Computed values

| Compound | Space group | Case | Theory | Remark | Result | measured |
|---|---|---|---|---|---|---|
| Y3Lu3Al2N | Fmm2 | - | HISS | - | density of states N(E) averaged over approximately E_F ± 0.2 eV 0.692 states/eV per atom | - |
| tetragonal La3Pd2 | I4/mmm | - | DFT (PBEsol) | - | bulk modulus 44 GPa | - |
| Mg3S2Te | P-3m1 | - | GW (G0W0@HSE06) | - | calculated E_g 1.41 eV | - |
| KClF6 | R-3m | -0.8% biaxial strain in the (11-20) plane | DFT (PBEsol) | doubtful | m_h* (harmonic average over directions) 4.446 m₀ | - |
| orthorhombic Ga3Al4As6Sb | Imm2 | - | HSE06 hybrid DFT | - | volume per atom 23.7 Å3/atom | - |
| C5H8S3 | C2/c | - | r2SCAN+D3(BJ) | - | volume per atom 11.7 Å3/atom | - |
| cubic CrIr3 | Pm-3m | [111] axis strained by +1.5%, remaining dimensions unchanged | r2SCAN+SOC | - | density of states N(E) averaged over approximately E_F ± 0.2 eV 0.704 states/eV per atom; highest spin moment of any atom 2.506 μB; maximum absolute site-resolved orbital moment m_orb 0.082 μB | - |
| rhombohedral Ni2VTaO6 | R3 | - | HSE12 | - | calculated E_g 3.90 eV | - |
| tetragonal Ta4FeP | P4/mcc | - | DFT-LDA | - | optical reflectivity at a wavelength of 589 nm 52.25 %; index of refraction n for 589 nm light 4.110; extinction coefficient at 589 nm 2.884; index of refraction n for 193 nm light 2.172; extinction coefficient at 193 nm 2.292 | - |
| Mg4RuCu3 | P4/mmm | - | HSE06 hybrid DFT | - | density of states N(E) averaged over approximately E_F ± 0.2 eV 0.303 states/eV per atom | - |
| tetragonal ErLa2O4Cl | P4/mmm | - | DFT (PBEsol) | not the ground state | highest spin moment of any atom 2.842 μB | - |
| C2H2N6O4 | P21/c | at 6 GPa | r2SCAN+D3(BJ) | - | lowest zone-centre optic mode frequency (negative when imaginary) 45.45 cm-1 | - |
| cubic Laves phase YCo2 | - | - | DFT (PBEsol) | - | a-axis lattice constant 7.042 angstrom; density ρ 7.864 g cm⁻³; average distance from each atom to its closest neighbor 2.633 angstrom; minimum distance from Co to its nearest neighbors 2.490 angstrom; maximum first-shell bond length around cobalt 2.490 angstrom | a = 7.216 Å (Laves phase, X-ray powder diffraction) |
| monoclinic ScCoTiSi2 | C2/m | (100) plane strained biaxially by +3% | SCAN+rVV10 | - | density of states N(E) averaged over approximately E_F ± 0.2 eV 0.596 states/eV per atom | - |
| K3MnCl5 | I4/mcm | spins alternating (101) planes | r2SCAN meta-GGA | - | density ρ 2.285 g cm⁻³; average distance from each atom to its closest neighbor 2.721 angstrom | - |
| ScGaMgO4 | R3m | - | HSE06 hybrid DFT | - | calculated E_g (direct) 4.995 eV | - |
| triclinic C2INO | P-1 | - | r2SCAN50 | - | calculated E_g (direct) 5.628 eV | - |
| tetragonal Co2PtFe4 | I4mm | - | EAM (force field) | doubtful: it relaxed to a cell whose proportions differ from the given one's by over 8%; without LO-TO splitting | ω_max(Γ) 286 cm-1 | - |
| orthorhombic Pb3ZrTi2O9 | Cmmm | under an applied pressure of 6 GPa | DFT (PBEsol) | - | electron effective mass 0.67 m₀ | - |
| InS | Pnnm | +1.5% shear strain between [010] and [001] | BLYP | - | electron effective mass 0.34 m₀ | unstrained InS (orthorhombic, Pnnm): electron mass 0.4 m_e |
| cubic Np3Se4 | I-43d | +2.4% uniaxial strain parallel to [001] | DFT (PBEsol) | - | density of states N(E) averaged over approximately E_F ± 0.4 eV 2.596 states/eV per atom; spin polarization near the Fermi level 96.50 %; highest spin moment of any atom 3.780 μB; strain-induced change in total energy 5.287 meV atom⁻¹; uniaxial stress (tension positive) 3.108 GPa | - |
| hexagonal MgIn2SnO6 | P-6m2 | - | SG4 | - | density of states N(E) averaged over approximately E_F ± 0.2 eV 0.269 states/eV per atom | - |
| GdInCl6 | C2/c | - | rev-vdW-DF2+SOC | - | calculated E_g 2.32 eV | - |
| rhombohedral Pb2Zn5S5Se2 | R3m | - | r2SCAN meta-GGA | - | density ρ 5.213 g cm⁻³; average distance from each atom to its closest neighbor 2.433 angstrom; a-axis lattice constant 3.942 angstrom; lattice parameter c 75.22 angstrom; ⟨d_NN⟩ (Pb site, 4-fold coordination) 2.850 angstrom | - |